Computed values

Calculations on gaseous TiHF2 (name: difluorohydridotitanium) with G0W0@ωB97X-D3(BJ)//ωB97X-D3(BJ) (remark: not checked against measurements) yield a binding energy of occupied level 1 (counted from the highest, with levels of like energy grouped) of 9.5 eV, a binding energy of occupied level 2 (counted from the highest, with levels of like energy grouped) of 11.3 eV, a binding energy of occupied level 3 (counted from the highest, with levels of like energy grouped) of 11.5 eV, a binding energy of occupied level 4 (counted from the highest, with levels of like energy grouped) of 15.1 eV, a binding energy of occupied level 5 (counted from the highest, with levels of like energy grouped) of 15.4 eV and a binding energy of occupied level 6 (counted from the highest, with levels of like energy grouped) of 15.8 eV.
Calculations on gaseous Pd(NH2)(acac) (name: (acetylacetonato)(amido)palladium) with G0W0@ωB97X-D3(BJ)//ωB97X-D3(BJ) (remark: not checked against measurements) yield a binding energy of occupied level 1 (counted from the highest, with levels of like energy grouped) of 8.6 eV, a binding energy of occupied level 2 (counted from the highest, with levels of like energy grouped) of 8.6 eV, a binding energy of occupied level 3 (counted from the highest, with levels of like energy grouped) of 9.0 eV, a binding energy of occupied level 4 (counted from the highest, with levels of like energy grouped) of 9.7 eV, a binding energy of occupied level 5 (counted from the highest, with levels of like energy grouped) of 10.1 eV and a binding energy of occupied level 6 (counted from the highest, with levels of like energy grouped) of 10.8 eV.
Calculations on gaseous HfCpMe2 (name: (cyclopentadienyl)dimethylhafnium) with G0W0@ωB97X-D3(BJ)//ωB97X-D3(BJ) (remark: not checked against measurements) yield a binding energy of occupied level 1 (counted from the highest, with levels of like energy grouped) of 6.1 eV, a binding energy of occupied level 2 (counted from the highest, with levels of like energy grouped) of 8.8 eV, a binding energy of occupied level 3 (counted from the highest, with levels of like energy grouped) of 9.4 eV, a binding energy of occupied level 4 (counted from the highest, with levels of like energy grouped) of 9.7 eV, a binding energy of occupied level 5 (counted from the highest, with levels of like energy grouped) of 13.1 eV and a binding energy of occupied level 6 (counted from the highest, with levels of like energy grouped) of 13.4 eV.
With G0W0@ωB97X-D3(BJ)//ωB97X-D3(BJ), we obtain for gaseous WOCl4(NHMe2) (name: tetrachloro(dimethylamine)oxotungsten) (remark: not checked against measurements) a binding energy of occupied level 1 (counted from the highest, with levels of like energy grouped) of 10.7 eV, a binding energy of occupied level 2 (counted from the highest, with levels of like energy grouped) of 11.1 eV, a binding energy of occupied level 3 (counted from the highest, with levels of like energy grouped) of 11.4 eV, a binding energy of occupied level 4 (counted from the highest, with levels of like energy grouped) of 11.5 eV, a binding energy of occupied level 5 (counted from the highest, with levels of like energy grouped) of 11.6 eV and a binding energy of occupied level 6 (counted from the highest, with levels of like energy grouped) of 12.3 eV.
Calculations on gaseous AsF2Cl (name: chlorodifluoroarsine) with G0W0@ωB97X-D3(BJ)//ωB97X-D3(BJ) yield a binding energy of occupied level 1 (counted from the highest, with levels of like energy grouped) of 11.9 eV, a binding energy of occupied level 2 (counted from the highest, with levels of like energy grouped) of 12.6 eV, a binding energy of occupied level 3 (counted from the highest, with levels of like energy grouped) of 12.8 eV, a binding energy of occupied level 4 (counted from the highest, with levels of like energy grouped) of 15.1 eV, a binding energy of occupied level 5 (counted from the highest, with levels of like energy grouped) of 15.2 eV and a binding energy of occupied level 6 (counted from the highest, with levels of like energy grouped) of 15.7 eV.
With G0W0@ωB97X-D3(BJ)//ωB97X-D3(BJ), we obtain for gaseous PH2 (name: phosphorus dihydride) (remark: not checked against measurements) a binding energy of occupied level 1 (counted from the highest, with levels of like energy grouped) of 9.9 eV, a binding energy of occupied level 2 (counted from the highest, with levels of like energy grouped) of 11.1 eV, a binding energy of occupied level 3 (counted from the highest, with levels of like energy grouped) of 11.7 eV, a binding energy of occupied level 4 (counted from the highest, with levels of like energy grouped) of 13.9 eV, a binding energy of occupied level 5 (counted from the highest, with levels of like energy grouped) of 20.0 eV and a binding energy of occupied level 6 (counted from the highest, with levels of like energy grouped) of 20.9 eV.
Calculations on gaseous ReS2 (name: rhenium disulfide) with G0W0@ωB97X-D3(BJ)//ωB97X-D3(BJ) (remark: not checked against measurements) yield a binding energy of occupied level 1 (counted from the highest, with levels of like energy grouped) of 8.8 eV, a binding energy of occupied level 2 (counted from the highest, with levels of like energy grouped) of 9.2 eV, a binding energy of occupied level 3 (counted from the highest, with levels of like energy grouped) of 9.9 eV, a binding energy of occupied level 4 (counted from the highest, with levels of like energy grouped) of 10.1 eV, a binding energy of occupied level 5 (counted from the highest, with levels of like energy grouped) of 10.4 eV and a binding energy of occupied level 6 (counted from the highest, with levels of like energy grouped) of 10.7 eV.
Calculations on gaseous Ti(CF3)(OMe)3 (name: trimethoxo(trifluoromethyl)titanium) with G0W0@ωB97X-D3(BJ)//ωB97X-D3(BJ) (remark: not checked against measurements) yield a binding energy of occupied level 1 (counted from the highest, with levels of like energy grouped) of 10.3 eV, a binding energy of occupied level 2 (counted from the highest, with levels of like energy grouped) of 10.9 eV, a binding energy of occupied level 3 (counted from the highest, with levels of like energy grouped) of 11.3 eV, a binding energy of occupied level 4 (counted from the highest, with levels of like energy grouped) of 11.8 eV, a binding energy of occupied level 5 (counted from the highest, with levels of like energy grouped) of 14.1 eV and a binding energy of occupied level 6 (counted from the highest, with levels of like energy grouped) of 14.6 eV.
With G0W0@ωB97X-D3(BJ)//ωB97X-D3(BJ), we obtain for gaseous HfEtCl (name: chloro(ethyl)hafnium) (remark: not checked against measurements; the spin-orbit correction may lower a closed shell slightly too much) a binding energy of occupied level 1 (counted from the highest, with levels of like energy grouped) of 7.0 eV, a binding energy of occupied level 2 (counted from the highest, with levels of like energy grouped) of 9.7 eV, a binding energy of occupied level 3 (counted from the highest, with levels of like energy grouped) of 11.9 eV, a binding energy of occupied level 4 (counted from the highest, with levels of like energy grouped) of 12.6 eV, a binding energy of occupied level 5 (counted from the highest, with levels of like energy grouped) of 13.1 eV and a binding energy of occupied level 6 (counted from the highest, with levels of like energy grouped) of 13.8 eV.
With G0W0@ωB97X-D3(BJ)//ωB97X-D3(BJ), we obtain for gaseous GaH (name: gallium monohydride) a binding energy of occupied level 1 (counted from the highest, with levels of like energy grouped) of 8.4 eV.
With G0W0@ωB97X-D3(BJ)//ωB97X-D3(BJ), we obtain for gaseous BH3(AsH3) (name: (arsine)trihydridoboron) a binding energy of occupied level 1 (counted from the highest, with levels of like energy grouped) of 11.3 eV, a binding energy of occupied level 2 (counted from the highest, with levels of like energy grouped) of 11.4 eV, a binding energy of occupied level 3 (counted from the highest, with levels of like energy grouped) of 14.6 eV and a binding energy of occupied level 4 (counted from the highest, with levels of like energy grouped) of 17.0 eV.
Calculations on gaseous AlMe2(SiMe3) (name: dimethyl(trimethylsilyl)aluminium) with G0W0@ωB97X-D3(BJ)//ωB97X-D3(BJ) yield a binding energy of occupied level 1 (counted from the highest, with levels of like energy grouped) of 8.6 eV.
Calculations on gaseous Hf(OEt)2 (name: diethoxohafnium) with G0W0@ωB97X-D3(BJ)//ωB97X-D3(BJ) (remark: not checked against measurements) yield a binding energy of occupied level 1 (counted from the highest, with levels of like energy grouped) of 6.4 eV, a binding energy of occupied level 2 (counted from the highest, with levels of like energy grouped) of 10.7 eV, a binding energy of occupied level 3 (counted from the highest, with levels of like energy grouped) of 11.1 eV, a binding energy of occupied level 4 (counted from the highest, with levels of like energy grouped) of 11.1 eV, a binding energy of occupied level 5 (counted from the highest, with levels of like energy grouped) of 13.5 eV and a binding energy of occupied level 6 (counted from the highest, with levels of like energy grouped) of 13.8 eV.
With G0W0@ωB97X-D3(BJ)//ωB97X-D3(BJ), we obtain for gaseous ZnCl(dmae) (name: chloro(2-dimethylaminoethoxo)zinc) a binding energy of occupied level 1 (counted from the highest, with levels of like energy grouped) of 9.5 eV.
Calculations on gaseous Hf(OMe)3 (name: trimethoxohafnium) with G0W0@ωB97X-D3(BJ)//ωB97X-D3(BJ) (remark: not checked against measurements) yield a binding energy of occupied level 1 (counted from the highest, with levels of like energy grouped) of 6.2 eV, a binding energy of occupied level 2 (counted from the highest, with levels of like energy grouped) of 10.3 eV, a binding energy of occupied level 3 (counted from the highest, with levels of like energy grouped) of 10.8 eV, a binding energy of occupied level 4 (counted from the highest, with levels of like energy grouped) of 15.0 eV, a binding energy of occupied level 5 (counted from the highest, with levels of like energy grouped) of 15.3 eV and a binding energy of occupied level 6 (counted from the highest, with levels of like energy grouped) of 15.4 eV.
Calculations on gaseous MoO2I (name: iododioxomolybdenum) with G0W0@ωB97X-D3(BJ)//ωB97X-D3(BJ) (remark: not checked against measurements) yield a binding energy of occupied level 1 (counted from the highest, with levels of like energy grouped) of 9.5 eV, a binding energy of occupied level 2 (counted from the highest, with levels of like energy grouped) of 10.6 eV, a binding energy of occupied level 3 (counted from the highest, with levels of like energy grouped) of 10.8 eV, a binding energy of occupied level 4 (counted from the highest, with levels of like energy grouped) of 11.7 eV, a binding energy of occupied level 5 (counted from the highest, with levels of like energy grouped) of 11.9 eV and a binding energy of occupied level 6 (counted from the highest, with levels of like energy grouped) of 13.2 eV.
Calculations on gaseous MgEt2 (name: diethylmagnesium) with G0W0@ωB97X-D3(BJ)//ωB97X-D3(BJ) yield a binding energy of occupied level 1 (counted from the highest, with levels of like energy grouped) of 8.3 eV.
Calculations on gaseous CoCl2(OH) (name: dichloro(hydroxo)cobalt) with G0W0@ωB97X-D3(BJ)//ωB97X-D3(BJ) (remark: not checked against measurements) yield a binding energy of occupied level 1 (counted from the highest, with levels of like energy grouped) of 11.4 eV, a binding energy of occupied level 2 (counted from the highest, with levels of like energy grouped) of 11.5 eV, a binding energy of occupied level 3 (counted from the highest, with levels of like energy grouped) of 11.8 eV, a binding energy of occupied level 4 (counted from the highest, with levels of like energy grouped) of 12.0 eV, a binding energy of occupied level 5 (counted from the highest, with levels of like energy grouped) of 12.1 eV and a binding energy of occupied level 6 (counted from the highest, with levels of like energy grouped) of 12.3 eV.
Calculations on gaseous InH(OEt) (name: ethoxohydridoindium) with G0W0@ωB97X-D3(BJ)//ωB97X-D3(BJ) (remark: not checked against measurements) yield a binding energy of occupied level 1 (counted from the highest, with levels of like energy grouped) of 7.9 eV, a binding energy of occupied level 2 (counted from the highest, with levels of like energy grouped) of 9.8 eV, a binding energy of occupied level 3 (counted from the highest, with levels of like energy grouped) of 10.5 eV, a binding energy of occupied level 4 (counted from the highest, with levels of like energy grouped) of 11.8 eV, a binding energy of occupied level 5 (counted from the highest, with levels of like energy grouped) of 12.5 eV and a binding energy of occupied level 6 (counted from the highest, with levels of like energy grouped) of 13.1 eV.
With G0W0@ωB97X-D3(BJ)//ωB97X-D3(BJ), we obtain for gaseous AsH2(OtBu) (name: (tert-butoxy)arsine) a binding energy of occupied level 1 (counted from the highest, with levels of like energy grouped) of 9.9 eV, a binding energy of occupied level 2 (counted from the highest, with levels of like energy grouped) of 10.3 eV, a binding energy of occupied level 3 (counted from the highest, with levels of like energy grouped) of 11.0 eV, a binding energy of occupied level 4 (counted from the highest, with levels of like energy grouped) of 12.4 eV, a binding energy of occupied level 5 (counted from the highest, with levels of like energy grouped) of 12.7 eV and a binding energy of occupied level 6 (counted from the highest, with levels of like energy grouped) of 13.0 eV.
With G0W0@ωB97X-D3(BJ)//ωB97X-D3(BJ), we obtain for gaseous 1,3-C4F6 (name: hexafluoro-1,3-butadiene) a binding energy of occupied level 1 (counted from the highest, with levels of like energy grouped) of 10.2 eV, a binding energy of occupied level 2 (counted from the highest, with levels of like energy grouped) of 11.4 eV, a binding energy of occupied level 3 (counted from the highest, with levels of like energy grouped) of 14.7 eV, a binding energy of occupied level 4 (counted from the highest, with levels of like energy grouped) of 16.0 eV, a binding energy of occupied level 5 (counted from the highest, with levels of like energy grouped) of 16.5 eV and a binding energy of occupied level 6 (counted from the highest, with levels of like energy grouped) of 16.9 eV.
With G0W0@ωB97X-D3(BJ)//ωB97X-D3(BJ), we obtain for gaseous MnH(CO)4 (name: tetracarbonylhydridomanganese) (remark: not checked against measurements) a binding energy of occupied level 1 (counted from the highest, with levels of like energy grouped) of 8.6 eV, a binding energy of occupied level 2 (counted from the highest, with levels of like energy grouped) of 8.9 eV, a binding energy of occupied level 3 (counted from the highest, with levels of like energy grouped) of 10.4 eV, a binding energy of occupied level 4 (counted from the highest, with levels of like energy grouped) of 14.5 eV, a binding energy of occupied level 5 (counted from the highest, with levels of like energy grouped) of 14.8 eV and a binding energy of occupied level 6 (counted from the highest, with levels of like energy grouped) of 15.9 eV.
With G0W0@ωB97X-D3(BJ)//ωB97X-D3(BJ), we obtain for gaseous AlH(AsH3) (name: (arsine)hydridoaluminium) a binding energy of occupied level 1 (counted from the highest, with levels of like energy grouped) of 7.5 eV.
With G0W0@ωB97X-D3(BJ)//ωB97X-D3(BJ), we obtain for gaseous InMe(NMe2)2 (name: bis(dimethylamido)(methyl)indium) a binding energy of occupied level 1 (counted from the highest, with levels of like energy grouped) of 7.6 eV.